First-principles data

| Compound | Symmetry | Method | Result |
|---|---|---|---|
| Fr2KScCl6 | Fm-3m | r2SCAN + spin-orbit coupling | spin-orbit-induced spin splitting in the valence band 0.00 meV; valence-band linear Rashba/Dresselhaus spin-splitting coefficient 0.00 eV Å; spin-orbit-induced spin splitting in the conduction band 0.00 meV; CB spin-splitting coefficient α 0.00 eV Å |
| Sr4SBr6 | P4_2/nmc | r2SCAN + spin-orbit coupling | spin-orbit-induced spin splitting in the valence band 0.00 meV; valence-band linear Rashba/Dresselhaus spin-splitting coefficient 0.00 eV Å; spin-orbit-induced spin splitting in the conduction band 0.00 meV; CB spin-splitting coefficient α 0.00 eV Å |
| NaBaScSi2O7 | P2_1/m | r2SCAN + spin-orbit coupling | spin-orbit-induced spin splitting in the valence band 0.00 meV; valence-band linear Rashba/Dresselhaus spin-splitting coefficient 0.00 eV Å; spin-orbit-induced spin splitting in the conduction band 0.00 meV; CB spin-splitting coefficient α 0.00 eV Å |
| Fr(NH3)2NH2 | C222_1 | r2SCAN + spin-orbit coupling | spin-orbit-induced spin splitting in the valence band 2 meV; spin-orbit-induced spin splitting in the conduction band 0.00 meV |
| C15H16O2S | P-1 | r2SCAN + spin-orbit coupling | spin-orbit-induced spin splitting in the valence band 0.00 meV; valence-band linear Rashba/Dresselhaus spin-splitting coefficient 0.00 eV Å; spin-orbit-induced spin splitting in the conduction band 0.00 meV; CB spin-splitting coefficient α 0.00 eV Å |
| Hg5I2 | C2/m | r2SCAN + spin-orbit coupling | spin-orbit-induced spin splitting in the valence band 0.00 meV; valence-band linear Rashba/Dresselhaus spin-splitting coefficient 0.00 eV Å; spin-orbit-induced spin splitting in the conduction band 0.00 meV; CB spin-splitting coefficient α 0.00 eV Å |
| Cu2Se | P43212 | r2SCAN + spin-orbit coupling | spin-orbit-induced spin splitting in the valence band 43 meV; spin-orbit-induced spin splitting in the conduction band 0.00 meV; CB spin-splitting coefficient α 0.06 eV Å |
| C8H4FN3O3 | P-1 | r2SCAN + spin-orbit coupling | spin-orbit-induced spin splitting in the valence band 0.00 meV; valence-band linear Rashba/Dresselhaus spin-splitting coefficient 0.00 eV Å; spin-orbit-induced spin splitting in the conduction band 0.00 meV; CB spin-splitting coefficient α 0.00 eV Å |
| C9H17CoN6 | P-1 | r2SCAN + spin-orbit coupling | spin-orbit-induced spin splitting in the valence band 0.00 meV; valence-band linear Rashba/Dresselhaus spin-splitting coefficient 0.00 eV Å; spin-orbit-induced spin splitting in the conduction band 0.00 meV; CB spin-splitting coefficient α 0.00 eV Å |
| C2H9BKN | P2_1/c | r2SCAN + spin-orbit coupling | spin-orbit-induced spin splitting in the valence band 0.00 meV; valence-band linear Rashba/Dresselhaus spin-splitting coefficient 0.00 eV Å; spin-orbit-induced spin splitting in the conduction band 0.00 meV; CB spin-splitting coefficient α 0.00 eV Å |
| C12H22ClNO4 | P2_1 | r2SCAN + spin-orbit coupling | spin-orbit-induced spin splitting in the valence band 0.00 meV; spin-orbit-induced spin splitting in the conduction band 0.00 meV |
| LiICl6 | C2/m | r2SCAN + spin-orbit coupling | spin-orbit-induced spin splitting in the valence band 0.00 meV; valence-band linear Rashba/Dresselhaus spin-splitting coefficient 0.00 eV Å; spin-orbit-induced spin splitting in the conduction band 0.00 meV; CB spin-splitting coefficient α 0.00 eV Å |
| NaIn(PO4)F | C2/c | r2SCAN + spin-orbit coupling | spin-orbit-induced spin splitting in the valence band 0.00 meV; valence-band linear Rashba/Dresselhaus spin-splitting coefficient 0.00 eV Å; spin-orbit-induced spin splitting in the conduction band 0.00 meV; CB spin-splitting coefficient α 0.00 eV Å |
| BaBi2Ga2O7 | C2 | r2SCAN + spin-orbit coupling | spin-orbit-induced spin splitting in the valence band 25 meV; valence-band linear Rashba/Dresselhaus spin-splitting coefficient 0.13 eV Å; spin-orbit-induced spin splitting in the conduction band 10 meV |
| Tl3ScF6 | Fm-3m | r2SCAN + spin-orbit coupling | spin-orbit-induced spin splitting in the valence band 0.00 meV; valence-band linear Rashba/Dresselhaus spin-splitting coefficient 0.00 eV Å; spin-orbit-induced spin splitting in the conduction band 0.00 meV; CB spin-splitting coefficient α 0.00 eV Å |
| Hf2TiPd4Sb4 | I-42m | r2SCAN + spin-orbit coupling | spin-orbit-induced spin splitting in the valence band 1 meV; valence-band linear Rashba/Dresselhaus spin-splitting coefficient 0.08 eV Å; spin-orbit-induced spin splitting in the conduction band 18 meV; CB spin-splitting coefficient α 0.36 eV Å |
| YOS | Cmce | r2SCAN + spin-orbit coupling | spin-orbit-induced spin splitting in the valence band 0.00 meV; valence-band linear Rashba/Dresselhaus spin-splitting coefficient 0.00 eV Å; spin-orbit-induced spin splitting in the conduction band 0.00 meV; CB spin-splitting coefficient α 0.00 eV Å |
| RbSnPO4 | P21/m | r2SCAN + spin-orbit coupling | spin-orbit-induced spin splitting in the valence band 0.00 meV; valence-band linear Rashba/Dresselhaus spin-splitting coefficient 0.00 eV Å; spin-orbit-induced spin splitting in the conduction band 0.00 meV; CB spin-splitting coefficient α 0.00 eV Å |
| BaTcO4I | C2/m | r2SCAN + spin-orbit coupling | spin-orbit-induced spin splitting in the valence band 0.00 meV; valence-band linear Rashba/Dresselhaus spin-splitting coefficient 0.00 eV Å; spin-orbit-induced spin splitting in the conduction band 0.00 meV; CB spin-splitting coefficient α 0.00 eV Å |
| RbLiSeO3·2H2O | P1 | r2SCAN + spin-orbit coupling | spin-orbit-induced spin splitting in the valence band 0.00 meV; spin-orbit-induced spin splitting in the conduction band 0.00 meV; CB spin-splitting coefficient α 0.08 eV Å |
| CsGaH2 | Pnma | r2SCAN + spin-orbit coupling | spin-orbit-induced spin splitting in the valence band 0.00 meV; valence-band linear Rashba/Dresselhaus spin-splitting coefficient 0.00 eV Å; spin-orbit-induced spin splitting in the conduction band 0.00 meV; CB spin-splitting coefficient α 0.00 eV Å |
| K2UHfN4 | P2/m | r2SCAN + spin-orbit coupling | spin-orbit-induced spin splitting in the valence band 0.00 meV; valence-band linear Rashba/Dresselhaus spin-splitting coefficient 0.00 eV Å; spin-orbit-induced spin splitting in the conduction band 0.00 meV; CB spin-splitting coefficient α 0.00 eV Å |
| CuGaGeS4 | I-4 | r2SCAN + spin-orbit coupling | spin-orbit-induced spin splitting in the valence band 0.00 meV; valence-band linear Rashba/Dresselhaus spin-splitting coefficient 0.07 eV Å; spin-orbit-induced spin splitting in the conduction band 0.00 meV |
| Ca8P5H | I-4 | r2SCAN + spin-orbit coupling | spin-orbit-induced spin splitting in the valence band 0.00 meV; spin-orbit-induced spin splitting in the conduction band 0.00 meV |